Computed values

At the MGGAC level, RhAl$_{2}$Au$_{3}$S$_{6}$ (No. 12) shows a computed band gap of 2.1 eV.